Simulation summary

## α-gallium nitride, calcium incorporated on the gallium sublattice, charge +1, spin 1, about Cs symmetry, nucleus: Ca with 4 N at 2.19 to 2.26 Å, part of the defect, 2.26 Å from the atom with the most spin
r2SCAN on HSE06 geometries results
remark: the sign means little, as η is near 1
calcium-43 NQCC: -2.51 MHz

## w-aluminum nitride, calcium–silicon complex (Ca_Al–Si_Al), charge +1, spin 1/2, about C1 symmetry, nucleus: Ca with 5 N at 2.17 to 2.88 Å, part of the defect, 2.22 Å from the atom with the most spin
DD-PBE0 on HSE06 geometries results
calcium-43 NQCC: -3.16 MHz
Voronoi spin population of the atom: 0.048 electrons